First-principles data

BEEF-vdW on rescaled rev-vdW-DF2 geometries gives As substituting for one Al atom at a depth of 1.1 Å in Al-terminated Al3Ti(110) (remark: the same calculation in rev-vdW-DF2 missed its lab check on pure metals) an energy change on replacing one aluminum atom with arsenic drawn from gaseous AsH3 less 3/2 H2, the removed atom going to solid aluminum of -1.09 eV and a segregation energy ΔE_seg referenced to a like site 4.0 Å beneath the surface (negative values favour this site) of -0.15 eV.